Simulation summary

We ran r2SCAN+rVV10 on an Al(110) [Fm-3m]/Ba3V2O8(01-12) [R-3m] stack, coincidence cell 3 (remark: this method failed a lab check: work of separation) and found that its work of separation is 0.841 J/m².
Experimentally, the interface of GaN with ZnO has a valence band offset of 0.8 eV (GaN's edge is the higher, film, ZnO grown by plasma-enhanced MBE, XPS/UPS) and a conduction band offset of 0.8 eV (GaN's edge is the higher, film, ZnO grown by plasma-enhanced MBE, XPS/UPS). We ran r2SCAN+rVV10 with HSE06 band edges on P63mc ZnO(11-20) on P63mc GaN(11-20), fit 2 and found that its valence offset (film less substrate) is -0.722 eV and its conduction offset (film less substrate) is -1.40 eV.
We ran r2SCAN+rVV10 with HSE06 band edges on Pc Ag2ZnSiO4(010) on Pnnm RuSb2(010) and found that its valence offset (film less substrate) is -1.44 eV and its conduction offset (film less substrate) is 0.214 eV.
When La deposited on AlP(110) is calculated with r2SCAN with HSE06 band edges (remark: this method failed a lab check: a barrier's change between two contacts on one III–V crystal; this method failed a lab check: a barrier's change between two nitrides or other such compounds on Si or Ge), the electron barrier is 0.564 eV and the hole barrier is 1.69 eV.